Calculated properties

Within r2SCAN meta-GGA, CdZnTe2 (space group Pmm2) (biaxially strained by -1% in the (001) plane) is found to have an E(ε) − E(0) of 1.047 meV/atom and an average in-plane stress (σxx + σyy)/2 (tensile > 0) of -0.534 GPa.
Within DFT-LDA, KLiO (space group Cmce) (shear strain of +0.75% between the [100] and [010] directions) is found to have an E(ε) − E(0) of -0.012 meV/atom and a τ of 0.006 GPa.
Within r2SCAN meta-GGA, NaAlSe2 (space group C2/c) (-0.8% biaxial strain in the (001) plane) is found to have an E(ε) − E(0) of 0.317 meV/atom and an average in-plane stress (σxx + σyy)/2 (tensile > 0) of -0.254 GPa.
Ca2LaNbO6 (space group R3) (+2% biaxial strain in the (0001) plane, other dimensions held) was studied in r2SCAN+rVV10, where its E(ε) − E(0) equals 11.57 meV/atom and its average in-plane stress (σxx + σyy)/2 (tensile > 0) equals 6.205 GPa.
Within r2SCAN meta-GGA, cooperite (platinum(II) sulfide) (biaxially strained by -4.5% in the (100) plane) is found to have an E(ε) − E(0) of 83.31 meV/atom and an average in-plane stress (σxx + σyy)/2 (tensile > 0) of -16.75 GPa.
Within r2SCAN meta-GGA, alpha-cristobalite SiO2 (space group P41212) (+2% biaxial strain in the (110) plane, other dimensions held) is found to have an E(ε) − E(0) of 1.553 meV/atom and an average in-plane stress (σxx + σyy)/2 (tensile > 0) of 0.816 GPa.
In3Ga2P4Sb (space group R3m) (+1.6% biaxial strain in the (0001) plane, other dimensions held) was studied in PET-OMAD-S (machine-learned potential), where its E(ε) − E(0) equals 5.465 meV/atom and its average in-plane stress (σxx + σyy)/2 (tensile > 0) equals 2.116 GPa.
BeCd2O3 (space group Imm2) (under biaxial strain of -2.4% in the (001) plane, other dimensions fixed) was studied in MS1, where its E(ε) − E(0) equals 12.81 meV/atom and its average in-plane stress (σxx + σyy)/2 (tensile > 0) equals -6.767 GPa.
Within PET-MAD-S 1.6 (machine-learned potential), GaAl4P5 (space group I-4) (biaxially strained by +1% in the (110) plane) is found to have an E(ε) − E(0) of 1.822 meV/atom and an average in-plane stress (σxx + σyy)/2 (tensile > 0) of 1.435 GPa.
body-centered cubic sodium (biaxially strained by -1.5% in the (111) plane) was studied in r2SCAN meta-GGA (remark: doubtful: the k-mesh, or the interpolation on it, may be too coarse), where its E(ε) − E(0) equals 0.575 meV/atom.
Within DFT (PBEsol), Cu2SiS3 (space group Cmc2_1) (+2% [100] uniaxial strain) is found to have an E(ε) − E(0) of 2.312 meV/atom and an axial stress under uniaxial loading (tensile positive) of 2.186 GPa.
Mg2PbSiSb4 (space group I-4) (biaxially strained by +0.8% in the (001) plane) was studied in r2SCAN meta-GGA, where its E(ε) − E(0) equals 0.663 meV/atom and its average in-plane stress (σxx + σyy)/2 (tensile > 0) equals 0.396 GPa.
rutile tin dioxide (+2.4% [001] uniaxial strain) was studied in r2SCAN meta-GGA, where its E(ε) − E(0) equals 6.662 meV/atom and its axial stress under uniaxial loading (tensile positive) equals 7.404 GPa.
Within PET-OMAD-S (machine-learned potential), wurtzite beryllium oxide (space group P6_3mc) (uniaxial [0001] strain of -2.25%, laterally clamped) is found to have an E(ε) − E(0) of 5.327 meV/atom and an axial stress under uniaxial loading (tensile positive) of -11.06 GPa.
Within r2SCAN meta-GGA, InAl6N7 (space group R3m) (+1% uniaxial strain along [0001]) is found to have an E(ε) − E(0) of 1.434 meV/atom and an axial stress under uniaxial loading (tensile positive) of 4.139 GPa.
Fe2BiSbO8 (space group Immm) (+1.6% uniaxial strain along [100]) was studied in SevenNet-0 (machine-learned potential), where its E(ε) − E(0) equals 1.874 meV/atom and its axial stress under uniaxial loading (tensile positive) equals 3.077 GPa.